First-principles data

EuGaSn (No. 194) by r²SCAN (remark: the magnetic order is undecided) → highest magnetic moment on any atom 6.92 Bohr magnetons, Js 0.00 T, absolute spin polarisation at the Fermi level 0.00 %, magnetic energy difference ΔE = E_other − EFM (lowest-energy other order) -1 meV per magnetic atom
CuMnGaSe3 (No. 8) by r²SCAN → highest magnetic moment on any atom 4.23 Bohr magnetons, Js 0.00 T, magnetic energy difference ΔE = E_other − EFM (lowest-energy other order) -48 meV per magnetic atom